LaLuAl<sub>2</sub>O<sub>6</sub> (R32, no. 155) was studied in PBE, where its density equals 7.182 g/cm³, its mean distance to the nearest neighbour equals 1.996 Å, its lattice constant a equals 5.350 Å and its lattice constant c equals 12.98 Å.